DFT results

Task: estimate the r2SCAN+rVV10 result for the (102) face of indium lead telluride (In$_{2}$PbTe) (#122).
Answer: surface energy per unit area 0.41 J/m²